Computed values

monoclinic Cu3Sn4 (space group C2/m, no. 12) | DFT-r2SCAN (remark: without LO-TO splitting) | highest zone-center phonon: 184 cm-1
trigonal Al2WO6 (space group P-31m, no. 162), (0001)-plane biaxial strain: -3.6% | DFT-PBEsol (remark: without LO-TO splitting) | highest zone-center phonon: 905 cm-1
cubic MgRhPtAl (space group F-43m, no. 216) | PET-OMat-S (machine-learned potential) (remark: without LO-TO splitting) | highest zone-center phonon: 328 cm-1
SnSi3 (space group R3m), on the lattice of GeSi3 | DFT-PBEsol (remark: without LO-TO splitting) | highest zone-center phonon: 528 cm-1
rhombohedral Pb2Ge2S3Se (space group R-3m, no. 166) | DFT-PBEsol (remark: without LO-TO splitting) | highest zone-center phonon: 240 cm-1
cubic PtPdAl2 (space group Fm-3m, no. 225) | SevenNet-l3i5 (machine-learned potential) (remark: without LO-TO splitting) | highest zone-center phonon: 227 cm-1
cubic Rh2CuSi (space group Fm-3m, no. 225) | DFT-r2SCAN (remark: without LO-TO splitting) | highest zone-center phonon: 263 cm-1
rhombohedral Zn2SnGeO6 (space group R3, no. 146) | DFT-HSE06 (remark: without LO-TO splitting) | highest zone-center phonon: 678 cm-1